Cd5SSe4 [I-4], (100) surface, 4.8 Å film; HSE06 hybrid DFT; conduction band minimum below the vacuum level: 3.98 eV
monoclinic La3Al2Tl2Sn2 [Cm, no. 8]; r2SCAN meta-GGA; volume: 28.6 A^3/atom
monoclinic MnSbTe [P21/c, no. 14]; r2SCAN meta-GGA; average DOS within approximately ±0.4 eV of the Fermi level: 0.594 states/eV per atom; spin polarization around the Fermi energy: -19.88 %; maximum local spin moment: 2.456 μ_B
Sc4TiSb5, (001) slab, ~14 Å thick ({100} of the parent cubic lattice); v2-sregTM; average DOS within approximately ±0.2 eV of the Fermi level: 0.334 states/eV per atom
monoclinic BiAlTe3 (010) [P21/m, no. 11], 12.4 Å thick film; DFT (PBEsol); surface energy: 0.19 J m-2
monoclinic K2Li2ZrTe4 [C2, no. 5], zirconium-site hafnium, 1 out of 4; HSE06 hybrid DFT; substitutional energy: 0.15 eV
cubic Nb12CuPb3 [Fm-3, no. 202]; DFT (PBEsol); volume: 18.1 A^3/atom
Zr2PtPdCu2In2 [P-4m2], Ni substituting for Cu (site 1 of 2), 1 in 8; DFT-LDA; average DOS within approximately ±0.4 eV of the Fermi level: 0.458 states/eV per atom
hexagonal Ti2MoAlC2 [P63mc, no. 186], aluminum-site indium, 1 out of 8; r2SCAN meta-GGA; unit cell dimension a: 3.047 Å; lattice parameter c: 18.59 Å; doped-site bond distance d_avg, averaged over the 12 nearest neighbours: 2.969 Å; volumetric strain based on volume per atom: 0.846 %
hexagonal Tl3OAt [P63/mmc, no. 194], neutral missing astatine atom, 30-atom supercell; DFT (PBEsol) (remark: doubtful); net μ_spin per cell: 0.000 μ_B; maximum local spin moment: 0.000 μ_B
tetragonal Mg2Ac4Ni2O11N [P4/mmm, no. 123], middle dopant pair; CAM-B3LYP (remark: doubtful: the cell's symmetry or starting geometry may have kept it from a lower structure); calculated HOMO-LUMO gap: 2.570 eV
Zr2VS4Te2, tellurium-site bismuth (next to 2 V and 1 Zr) in a sheet, 1 out of 6; PET-OMat-S (machine-learned potential); substitutional energy: 1.06 eV
hexagonal LaB8 [P6/mmm, no. 191]; optPBE-vdW; volume: 15.4 A^3/atom
monoclinic Ga4Al3N5P2 [Cm, no. 8], neutral missing nitrogen atom (site 5 of 5), 28-site supercell, all Δμ = 0 relative to the elemental phases; PET-OMat-S (machine-learned potential); E_f: 2.78 eV
tetragonal LaNi4Zn2 [I4/mmm, no. 139]; MACE-MPA-0 (machine-learned potential); elastic stiffness constant C44: 39.45 GPa; Poisson's ratio (Hill): 0.332; isotropic aggregate VP: 4.398 km/s; S-wave velocity of the polycrystalline material: 2.204 km/s; θD from the mean sound velocity: 300.8 K
As2Se3 [C2/m], Nb substituting for As (3-fold site), 1 in 12; rVV10 (remark: doubtful: the moment doesn't fit the electron count, so bands are partly filled on this k-mesh); net μ_spin per cell: 0.500 μ_B; maximum local spin moment: 0.361 μ_B
monoclinic ordered Zr0.5Ti1.5CoGe [Pm, no. 6]; r2SCAN meta-GGA; formation energy from the elements: -0.52 eV atom⁻¹
rhombohedral Ge6SiC (11-20) [R3m, no. 160], 5.7 Å thick film; HSE06 hybrid DFT; calculated energy gap: 0.00 eV
orthorhombic VW (100) [Cmmm, no. 65], 13.8 Å thick film; DFT (PBEsol); average distance from each atom to its closest neighbor: 2.583 Å; geometric slab thickness excluding atomic radii: 12.02 Å; shortest interatomic distance: 2.537 Å
NaTi2O4 [Fd-3m]; r2SCAN meta-GGA; unit cell dimension a: 8.643 Å
rhombohedral Ti2Hf2MoC5 [R-3m, no. 166], hafnium-site zirconium, 1 out of 8; vdW-DF3-opt1 (remark: doubtful: it includes the strain energy of another functional's geometry); substitutional energy: 0.23 eV
tetragonal Rh2AgSe4 [I41/amd, no. 141], selenium-site tellurium, 1 out of 16; r2SCAN meta-GGA; substitutional energy: 0.19 eV
monoclinic Rb2In2As2O [C2/m, no. 12]; DFT-LDA (remark: doubtful: it includes the strain energy of another functional's geometry); formation energy from the elements: -0.81 eV atom⁻¹
V2MoAl [Ama2]; DFT-LDA; average DOS within approximately ±0.4 eV of the Fermi level: 1.167 states/eV per atom